Computed values

isolated Mo adatom at the B-type step (triangular microfacet) on Cu(111) by r2SCAN+rVV10 (remark: this method missed its lab check on metal adatoms; the adatom is metastable, as it's lower once it enters or rearranges the surface) -> ΔE_ads at the bottom of the step, from the free atom (negative for exothermic adsorption) -3.328 eV